- Sr4Pd6Zn2Al7Ga [I-42m]: HSE06 near-Fermi-level density of states (DOS, window half-width ≈ 0.4 eV) 0.449 states/eV per atom, mixing energy relative to Sr2Pd3ZnGa4 and Sr2Pd3ZnAl4 in the P-4m2 structure 5.461 meV atom⁻¹
- NaBaTa2O6 [C2/m]: r²SCAN near-Fermi-level density of states (DOS, window half-width ≈ 0.4 eV) 0.172 states/eV per atom
- NbMo3S4Se4 [P-6m2], Sb substituting for Mo (next to 3 S and 3 Se), 16.7% Sb: r2SCAN+D3(BJ) near-Fermi-level density of states (DOS, window half-width ≈ 0.4 eV) 0.251 states/eV per atom
- Sc4BiTe2Se [P2/m], Cl substituting for Se, 1 in 4: GGA-PBEsol near-Fermi-level density of states (DOS, window half-width ≈ 0.4 eV) 0.600 states/eV per atom
- Nb2Ta3Al [R-3m]: GGA-PBEsol near-Fermi-level density of states (DOS, window half-width ≈ 0.4 eV) 0.923 states/eV per atom
- Y6BiSe5 [C2/m], neutral interstitial B atom, 36 atoms per supercell: GGA-PBEsol near-Fermi-level density of states (DOS, window half-width ≈ 0.4 eV) 0.431 states/eV per atom
- RuNiCu8Al2 [P3m1]: optPBE-vdW near-Fermi-level density of states (DOS, window half-width ≈ 0.4 eV) 0.583 states/eV per atom
- rock-salt InSe [Fm-3m]: r2SCAN+SOC near-Fermi-level density of states (DOS, window half-width ≈ 0.4 eV) 0.435 states/eV per atom
- Ca4Ag3Bi8 [P-4m2]: BEEF-vdW near-Fermi-level density of states (DOS, window half-width ≈ 0.4 eV) 0.575 states/eV per atom
- Au2AgCuIn2 [P-4m2]: HSE06 near-Fermi-level density of states (DOS, window half-width ≈ 0.4 eV) 0.323 states/eV per atom
- Cs2Mo3As3 [P-6m2], substitutional Pb impurity at the As site (site 2 of 2), 1 out of 12: GGA-PBEsol near-Fermi-level density of states (DOS, window half-width ≈ 0.4 eV) 0.554 states/eV per atom
- Ti4SnC2Se [P-6m2], substitutional Mo impurity at the Ti site (site 1 of 2), 1 out of 16: HSE06 near-Fermi-level density of states (DOS, window half-width ≈ 0.4 eV) 0.341 states/eV per atom
- W2Rh3Co3 [P-6m2]: GGA-PBEsol near-Fermi-level density of states (DOS, window half-width ≈ 0.4 eV) 0.749 states/eV per atom, degree of spin polarisation around EF -4.18 %, maximum local spin moment 0.550 Bohr magnetons
- Ti4MnRh3 [P4/mmm], substitutional Ir impurity at the Rh site (next to 1 Mn, 5 Rh and 8 Ti), 1 out of 12: r²SCAN (remark: doubtful: the cells may differ in a second way, such as a distortion that only some of them made, so their differences needn't come from the stated change) near-Fermi-level density of states (DOS, window half-width ≈ 0.4 eV) 0.734 states/eV per atom
- Sc5Rh2Au [Fmmm], neutral native Au interstitial, 32 atoms per supercell: r²SCAN near-Fermi-level density of states (DOS, window half-width ≈ 0.4 eV) 0.807 states/eV per atom
- YAg5 [F-43m], neutral Y-on-Ag antisite (6-fold site), 24 atoms per supercell: r²SCAN near-Fermi-level density of states (DOS, window half-width ≈ 0.4 eV) 0.421 states/eV per atom
- LaYP2 [R-3m]: r²SCAN near-Fermi-level density of states (DOS, window half-width ≈ 0.4 eV) 0.091 states/eV per atom
- ordered SrGa1.5Al0.5 [P-6m2], neutral native Al interstitial, 24 atoms per supercell: HSE06 near-Fermi-level density of states (DOS, window half-width ≈ 0.4 eV) 0.350 states/eV per atom
- TaPt2SSe5 [P3m1], neutral Se vacancy (site 5 of 5), 36 atoms per supercell: HSE06+D3(BJ) near-Fermi-level density of states (DOS, window half-width ≈ 0.4 eV) 0.222 states/eV per atom
- Mn2Al3Cd9 [C2]: r²SCAN near-Fermi-level density of states (DOS, window half-width ≈ 0.4 eV) 0.388 states/eV per atom, degree of spin polarisation around EF -32.85 %, maximum local spin moment 3.737 Bohr magnetons, mixing energy relative to MnAl6 and MnCd6 in the Cmcm structure 96.10 meV atom⁻¹
- Ca2RhPd3Ge4 [P-4m2]: r²SCAN near-Fermi-level density of states (DOS, window half-width ≈ 0.4 eV) 0.425 states/eV per atom
- fluorite-type PtSn2, substitutional Al impurity at the Pt site, 1 out of 8: r²SCAN (remark: doubtful) near-Fermi-level density of states (DOS, window half-width ≈ 0.4 eV) 0.382 states/eV per atom
- palladium ditelluride [P-3m1]: HSE06 near-Fermi-level density of states (DOS, window half-width ≈ 0.4 eV) 0.394 states/eV per atom
- CuTl2PbN6O12 [Fmmm]: r²SCAN (remark: doubtful: the average over energy may be far from the value at the Fermi level itself, and can even change the other way) near-Fermi-level density of states (DOS, window half-width ≈ 0.4 eV) 0.097 states/eV per atom, degree of spin polarisation around EF -79.50 %